Calculated properties

Formula & System & Functional & Remark & Result \\
\hline
low-density a-InGaZnO$_{4}$ model with ρ = 5.24 g·cm⁻³ & Ga atom (bonded to 4 O; 3.77 Å from the defect) at an O vacancy holding one H (charge -1; as H on metal; the missing O was bonded to 2 Ga and 1 Zn; nearest metals Ga at 1.4 Å, Ga at 1.4 Å, Zn at 1.9 Å, Ga at 3.8 Å and In at 3.8 Å) & r²SCAN & such values missed their lab check; a learned potential made the glass; metals trap two of the electrons, and in HSE06 such forms are almost never as stable as charge +1 & ⁷¹Ga quadrupolar coupling constant C_Q -15.3 MHz; η (EFG) 0.40 \\
amorphous gallium zinc oxide with an atomic Ga:Zn ratio of 5:1 & Ga atom (bonded to 4 O at 1.79 to 1.88 Å), defect-free quenched configuration #1 & r²SCAN & such values missed their lab check; a learned potential made the glass; the sign means little, as η is near 1 & ⁷¹Ga quadrupolar coupling constant C_Q -15.7 MHz; η (EFG) 0.95 \\
amorphous oxide with a metal composition of In:Ga:Zn = 2:1:1 & Ga atom (bonded to 4 O; 3.41 Å from the defect) at an O vacancy holding two H (charge 0; as two H on metals; the missing O was bonded to 1 In, 1 Ga and 2 Zn; nearest metals In at 1.9 Å, Ga at 2.0 Å, Zn at 2.1 Å, Zn at 2.2 Å and Zn at 3.6 Å) & LAK on r2SCAN geometries & such values missed their lab check; a learned potential made the glass & ⁷¹Ga quadrupolar coupling constant C_Q -19.7 MHz \\
amorphous oxide with a metal composition of In:Ga:Zn = 1:1:4 & Ga atom (bonded to 5 O; to 4 O without the defect; 2.97 Å from the defect) at an O vacancy holding two H (charge 0; as two H on metals; the missing O was bonded to 2 Ga and 1 Zn; nearest metals Zn at 1.9 Å, Ga at 1.9 Å, Ga at 2.1 Å, Ga at 3.0 Å and Ga at 3.1 Å) & r²SCAN & such values missed their lab check; a learned potential made the glass; includes a lasting rearrangement of the glass; the sign means little, as η is near 1 & ⁷¹Ga quadrupolar coupling constant C_Q 10.0 MHz; η (EFG) 0.98 \\
amorphous oxide with a metal composition of In:Ga:Zn = 1:3:2 & Ga atom (bonded to 4 O; 3.64 Å from the defect) at an O vacancy holding one H (charge +1; as H on metal; the missing O was bonded to 3 Ga; nearest metals Ga at 1.7 Å, Ga at 2.0 Å, Ga at 2.2 Å, Ga at 3.5 Å and Ga at 3.5 Å) & LAK on r2SCAN geometries & such values missed their lab check; a learned potential made the glass & ⁷¹Ga quadrupolar coupling constant C_Q 16.5 MHz \\
amorphous In-Ga-Zn oxide (In:Ga:Zn = 3:1:2) & Ga atom (bonded to 4 O; 3.88 Å from the defect) at an O vacancy (charge +2; the missing O was bonded to 3 In and 1 Ga; nearest metals Ga at 2.2 Å, In at 2.3 Å, In at 2.4 Å, In at 2.5 Å and Zn at 3.2 Å) & HSE06 on r2SCAN geometries & such values missed their lab check; a learned potential made the glass & ⁷¹Ga quadrupolar coupling constant C_Q 23.3 MHz \\
amorphous indium gallium oxide with an atomic In:Ga ratio of 3:1 & Ga atom (neighbours O at 1.82, 1.83 and 1.83 Å; H at 1.54 Å; nearest metal Ga at 2.87 Å; 1.54 Å from the defect) at an O vacancy holding two H (charge 0; as two H on metals; the missing O was bonded to 1 In and 2 Ga; nearest metals Ga at 1.9 Å, Ga at 2.0 Å, In at 2.3 Å, In at 3.2 Å and Ga at 3.2 Å) & HSE06 on r2SCAN geometries & such values missed their lab check; a learned potential made the glass & ⁷¹Ga quadrupolar coupling constant C_Q -12.5 MHz; η (EFG) 0.21 \\
amorphous oxide with a metal composition of In:Ga:Zn = 1:2:1 & Ga atom (bonded to 4 O at 1.80 to 1.85 Å) (the higher in coupling of 2 such), defect-free quenched configuration #3 & HSE06 on r2SCAN geometries & such values missed their lab check; a learned potential made the glass & ⁷¹Ga quadrupolar coupling constant C_Q -10.4 MHz \\
amorphous oxide with a metal composition of In:Ga:Zn = 3:1:1 & Ga atom (bonded to 4 O at 1.80 to 1.91 Å), defect-free quenched configuration #1 & r2SCAN with semicore states & such values missed their lab check; a learned potential made the glass & ⁷¹Ga quadrupolar coupling constant C_Q 20.7 MHz \\
amorphous oxide with a metal composition of In:Ga:Zn = 2:1:2 & Ga atom (bonded to 4 O at 1.83 to 1.86 Å), defect-free quenched configuration #2 & r²SCAN & such values missed their lab check; a learned potential made the glass; the sign means little, as η is near 1 & ⁷¹Ga quadrupolar coupling constant C_Q 10.0 MHz; η (EFG) 0.96 \\
amorphous Ga$_{2}$O$_{3}$ & Ga atom (bonded to 5 O at 1.88 to 2.01 Å) (the 2nd highest in coupling of 3 such), defect-free quenched configuration #3 & LAK on r2SCAN geometries & such values missed their lab check; a learned potential made the glass & ⁷¹Ga quadrupolar coupling constant C_Q 15.9 MHz \\
amorphous oxide with a metal composition of In:Ga:Zn = 4:2:3 & Ga atom (bonded to 4 O; 3.83 Å from the defect) at interstitial H (charge +1; as a hydroxyl; nearest metals Zn at 2.5 Å, Zn at 2.5 Å, In at 2.5 Å, Ga at 2.8 Å and Ga at 2.8 Å) & LAK on r2SCAN geometries & such values missed their lab check; a learned potential made the glass & ⁷¹Ga quadrupolar coupling constant C_Q 19.1 MHz \\